Calculated properties

crystal & symmetry & system & theory & remark & tin-119 hyperfine tensor eigenvalue with the smallest absolute value [MHz] & ¹¹⁹Sn HFC tensor principal value (second largest in magnitude) [MHz] & principal ¹¹⁹Sn hyperfine coupling constant of largest magnitude [MHz] \\
\hline
rutile tin dioxide & P4_2/mnm & Al–In defect pair (Al_Sn–In_Sn), charge -1, spin 1/2, about Cs symmetry, nucleus: Sn with 6 O at 2.06 to 2.10 Å, 3.56 Å from the atom with the most spin & HSE & the isotropic part lacks core polarization & 21.3 & 22.4 & 22.9 \\